| Formula | Space group | Functional | Result |
|---|---|---|---|
| LaCu2GeP | P4/nmm | r2SCAN meta-GGA | field gradient Vzz (La) 4.30 ×10²¹ V/m²; field gradient's asymmetry (La) 0.00; quadrupole coupling size (La) 21.4 MHz; highest NQR line (La) 4.59 MHz; field gradient Vzz (Ge) -14.3 ×10²¹ V/m²; field gradient's asymmetry (Ge) 0.00 |
| Sr2Pt3Ga4Al | P-4m2 | r2SCAN meta-GGA | field gradient Vzz (Sr) 3.19 ×10²¹ V/m²; field gradient's asymmetry (Sr) 0.24; quadrupole coupling size (Sr) 23.5 MHz; highest NQR line (Sr) 3.91 MHz; field gradient Vzz (Al) -1.22 ×10²¹ V/m²; field gradient's asymmetry (Al) 0.00 |